* BaHfSeS$_2$ (Pnma, orthorhombic): r2SCAN+rVV10 shear modulus 31 GPa, Young's modulus 81 GPa
* CrMnIr4 (Pmmn): PBEsol shear modulus 192 GPa, Young's modulus 478 GPa
* yttrium manganese telluride (Y$_6$MnTe$_2$) (P$\bar{6}$2m, hexagonal): r2SCAN shear modulus 32 GPa, Young's modulus 81 GPa
* BiCuP2Se6 (R-3): r2SCAN+rVV10 shear modulus 15 GPa, Young's modulus 37 GPa
* zinc molybdenum oxide (ZnMo$_3$O$_7$) (R3, rhombohedral): r2SCAN shear modulus 85 GPa, Young's modulus 213 GPa
* intermetallic ScIr$_2$ (P6$_3$/mmc, hexagonal): r2SCAN shear modulus 84 GPa, Young's modulus 226 GPa
* Ti2O3 (C2/c): r2SCAN+U shear modulus 75 GPa, Young's modulus 200 GPa [lab value: Ti2O3 (R-3c): shear modulus 94.5 GPa]
* intermetallic Fe$_7$Co$_8$Sn (R$\bar{3}$m, rhombohedral): r2SCAN shear modulus 109 GPa, Young's modulus 275 GPa
* MnGeO4 (Pmmm): r2SCAN shear modulus 139 GPa, Young's modulus 353 GPa
* barium cobalt nitride (BaCo$_2$N$_2$) (I4/mcm, tetragonal): r2SCAN shear modulus 30 GPa, Young's modulus 81 GPa
* calcium osmium oxide (Ca$_2$Os$_2$O$_7$) (Imm2, orthorhombic): r2SCAN shear modulus 88 GPa, Young's modulus 224 GPa
* barium titanium tantalum oxide (Ba$_4$TiTa$_3$O$_{12}$) (P4/mmm, tetragonal): r2SCAN shear modulus 106 GPa, Young's modulus 264 GPa
* intermetallic Na$_2$SrSn (Pmmn, orthorhombic): r2SCAN shear modulus 15 GPa, Young's modulus 36 GPa
* ScSbO4 (P2/c): r2SCAN shear modulus 90 GPa, Young's modulus 232 GPa
* Mo$_3$O$_5$(OH) (P2$_1$/c, monoclinic): r2SCAN shear modulus 111 GPa, Young's modulus 278 GPa
* Ba$_4$Sm$_4$Zn$_2$Ni$_2$Mn$_2$Fe$_2$O$_{21}$ (P$\bar{4}$m2, tetragonal): r2SCAN shear modulus 79 GPa, Young's modulus 202 GPa
* zinc-blende beryllium telluride: r2SCAN+rVV10 shear modulus 43 GPa, Young's modulus 104 GPa
* barium lead carbide (Ba$_4$PbC$_3$) (C2/m, monoclinic): r2SCAN shear modulus 12 GPa, Young's modulus 32 GPa
* CaCd$_7$Al$_4$As$_4$S$_8$ (Cm, monoclinic): r2SCAN+rVV10 shear modulus 16 GPa, Young's modulus 44 GPa
* Bi$_2$O$_3$ (bismuth oxide) (P$\bar{4}$2$_1$c, tetragonal): r2SCAN shear modulus 30 GPa, Young's modulus 70 GPa [lab value: Bi2O3 (β (tetragonal)): Young's modulus 90 GPa (490 nm film on fused quartz, (021) oriented, nanoindentation)]
* tantalum cobalt arsenide (TaCoAs$_2$) (Pnma, orthorhombic): PBEsol shear modulus 62 GPa, Young's modulus 164 GPa
* Ni$_3$Fe$_8$TeO$_{18}$ (P3, trigonal): r2SCAN+U shear modulus 86 GPa, Young's modulus 226 GPa
* intermetallic Ti$_2$W$_5$Fe$_6$ (R$\bar{3}$m, rhombohedral): LDA shear modulus 120 GPa, Young's modulus 318 GPa
* Mg3CrN4 (Pmn21): r2SCAN shear modulus 60 GPa, Young's modulus 156 GPa